Simulation summary

Q: What does HSE12s give for NbMn4Pb [F-43m]?
A: The elastic stiffness constant C44 is 40.91 GPa, the largest local magnetic moment (spin contribution) is 4.401 μ_B, the VRH Poisson's ratio is 0.283, the longitudinal wave velocity of the polycrystalline aggregate is 3.718 km s⁻¹, the transverse wave speed c_T in a polycrystalline solid is 2.047 km s⁻¹ and the Debye temperature derived from elastic moduli is 250.7 K.

Task: estimate the DFT (PBEsol) result for RbOsF6 [R-3m].
Answer: elastic stiffness constant C44 4.53 GPa, largest local magnetic moment (spin contribution) 1.587 μ_B, VRH Poisson's ratio 0.303, longitudinal wave velocity of the polycrystalline aggregate 2.189 km s⁻¹, transverse wave speed c_T in a polycrystalline solid 1.163 km s⁻¹ and Debye temperature derived from elastic moduli 150.7 K

Q: What does HSE06 hybrid DFT give for GdInAl3 [I4mm] (remark: not the ground state)?
A: The elastic stiffness constant C44 is -36.50 GPa and the largest local magnetic moment (spin contribution) is 7.255 μ_B.

Task: estimate the r2SCAN meta-GGA result for Pt3Ni2Cd [P4/mmm] (remark: doubtful).
Answer: elastic stiffness constant C44 89.89 GPa, VRH Poisson's ratio 0.338, longitudinal wave velocity of the polycrystalline aggregate 4.377 km s⁻¹, transverse wave speed c_T in a polycrystalline solid 2.164 km s⁻¹ and Debye temperature derived from elastic moduli 297.4 K

Task: estimate the PET-OMat-S (machine-learned potential) result for RePt8 [I4/mmm].
Answer: elastic stiffness constant C44 101.7 GPa, VRH Poisson's ratio 0.361, longitudinal wave velocity of the polycrystalline aggregate 4.109 km s⁻¹, transverse wave speed c_T in a polycrystalline solid 1.918 km s⁻¹ and Debye temperature derived from elastic moduli 257.9 K

Task: estimate the PET-OMat-S (machine-learned potential) result for MnFe2ZnN [P4/mmm].
Answer: elastic stiffness constant C44 48.67 GPa, VRH Poisson's ratio 0.245, longitudinal wave velocity of the polycrystalline aggregate 4.845 km s⁻¹, transverse wave speed c_T in a polycrystalline solid 2.816 km s⁻¹ and Debye temperature derived from elastic moduli 419.9 K

Q: What does HISS give for NaGaH4 [F-43m]?
A: The elastic stiffness constant C44 is 2.12 GPa, the VRH Poisson's ratio is 0.398, the longitudinal wave velocity of the polycrystalline aggregate is 2.958 km s⁻¹, the transverse wave speed c_T in a polycrystalline solid is 1.220 km s⁻¹ and the Debye temperature derived from elastic moduli is 172.1 K.

Q: What does GFN1-xTB (tight binding) give for ScGa4N5 [I4/m]?
A: The elastic stiffness constant C44 is 74.04 GPa, the VRH Poisson's ratio is 0.193, the longitudinal wave velocity of the polycrystalline aggregate is 5.747 km s⁻¹, the transverse wave speed c_T in a polycrystalline solid is 3.545 km s⁻¹ and the Debye temperature derived from elastic moduli is 537.9 K.

Task: estimate the SevenNet-0 (machine-learned potential) result for Mg2Cu3As [R-3m].
Answer: elastic stiffness constant C44 23.99 GPa, VRH Poisson's ratio 0.375, longitudinal wave velocity of the polycrystalline aggregate 4.769 km s⁻¹, transverse wave speed c_T in a polycrystalline solid 2.135 km s⁻¹ and Debye temperature derived from elastic moduli 288.9 K

Q: What does SevenNet-0 (machine-learned potential) give for Ta2CrMn3 [R-3m]?
A: The elastic stiffness constant C44 is 23.00 GPa, the VRH Poisson's ratio is 0.424, the longitudinal wave velocity of the polycrystalline aggregate is 4.464 km s⁻¹, the transverse wave speed c_T in a polycrystalline solid is 1.618 km s⁻¹ and the Debye temperature derived from elastic moduli is 230.0 K.

Q: What does HSE06 hybrid DFT give for K2NaRhH6 [P-3m1]?
A: The elastic stiffness constant C44 is 4.96 GPa, the VRH Poisson's ratio is 0.221, the longitudinal wave velocity of the polycrystalline aggregate is 3.632 km s⁻¹, the transverse wave speed c_T in a polycrystalline solid is 2.173 km s⁻¹ and the Debye temperature derived from elastic moduli is 279.7 K.

Task: estimate the PET-MAD-S 1.6 (machine-learned potential) result for NbTiMo4 [P3m1].
Answer: elastic stiffness constant C44 73.22 GPa, VRH Poisson's ratio 0.319, longitudinal wave velocity of the polycrystalline aggregate 5.291 km s⁻¹, transverse wave speed c_T in a polycrystalline solid 2.730 km s⁻¹ and Debye temperature derived from elastic moduli 360.4 K